## CaMgZn2Al in I-4m2, neutral Al vacancy, 25-atom cell, from the pure elements
HSE results
remark: doubtful: it includes the strain energy of another functional's geometry
energy of formation: 1.40 eV

## SrYAgSe₃ in P2₁/m, neutral vacant yttrium site, 24-atom supercell, referenced to the pure elements
GGA-PBEsol results
energy of formation: 7.55 eV

## YHfIr₂ in P4/mmm
PET-OMAD-S (machine-learned potential) results
enthalpy of formation: -0.86 eV atom⁻¹

## Zr₃TiMoC₅ in Cm, neutral antisite molybdenum on the zirconium sublattice (site 1 of 3), 30-atom supercell, referenced to the pure elements
MS-PBEl results
remark: doubtful: it includes the strain energy of another functional's geometry
energy of formation: 2.13 eV

## rocksalt scandium phosphide in Fm3̄m, sulfur atom occupying a phosphorus lattice site, substituted fraction x = 1/27
r2SCAN+SOC results
density of states N(E) averaged over approximately E_F ± 0.4 eV: 0.116 states/eV per atom

## CaPd₂Zn₂ in P4/mbm, platinum atom occupying a palladium lattice site, substituted fraction x = 1/12
HSE results
density of states N(E) averaged over approximately E_F ± 0.4 eV: 0.274 states/eV per atom

## Y₂CI₂, scandium atom occupying an yttrium lattice site in a sheet, substituted fraction x = 1/14
r²SCAN results
electron affinity (EA): 4.49 eV

## ScTi₃In₃(0001) slab in P6₃/m, 7.0 Å thick film
GGA-PBEsol results
density of states N(E) averaged over approximately E_F ± 0.2 eV: 1.592 states/eV per atom